DFT results

Crystal	Space group	System	Functional	Result
monoclinic PtNaAsS2	P21	-	r2SCAN	magnitude of the exchange splitting of the conduction band edge 0.00 eV; vertical energy gap from the conduction band edge to the next band up 1.05 eV; minimum splitting between the top two valence bands near the VBM 0.00 eV; hole effective mass in the lightest direction 0.76 m0; highest hole effective mass in any crystal direction 3.97 m0; splitting between the spin-up and spin-down valence band maxima 0.00 eV
CrB-type NiHf	-	(010) face	RPBE	RPBE-calculated hydrogen adsorption energy ΔE_H* -0.66 eV
monoclinic Ag2Te3O8	P21/c	-	r2SCAN	B0 48 GPa
monoclinic NiBiKTeO6	Pc	-	r2SCANh	average volume per atom 12.5 Å³/atom
trigonal In6Ag2Ni	P-3m1	-	PBEsol	net magnetic moment μ 0.00 μ_B/atom
rhombohedral CaPbB2O6	R-3	-	r2SCAN	calculated density 5.20 g/cm^3; E_compound − E_competing phases -11 meV/atom; cohesive energy per atom 5.79 eV atom⁻¹
weberite-type TaY3O7	C2221	-	HSE06	calculated direct band gap 5.42 eV
orthorhombic V2O4B	Pnma	-	r2SCAN	shear modulus μ 63 GPa; E 168 GPa
AgCu2AsS4	Pmn21	-	HSE06+D3	calculated band gap 1.67 eV
monoclinic CsKSH2Se	P21/m	-	r2SCAN+rVV10	shear modulus μ 5 GPa; E 14 GPa
hexagonal V3Mn2Pb3O12F	P63/m	-	HSE06	calculated band gap 4.12 eV
orthorhombic GaBeMg	Pnma	(112) face	r2SCAN	workfunction 4.02 eV